DFT results

MnSbO4 in I41md
functional: r²SCAN+U
V_zz(Mn): -3.83 ×10²¹ V/m²
EFG asymmetry (Mn): 0.58
Mn NQCC (absolute value): 30.5 MHz
highest-frequency Mn NQR line: 8.65 MHz
V_zz(Sb): -4.92 ×10²¹ V/m²
EFG asymmetry (Sb): 0.39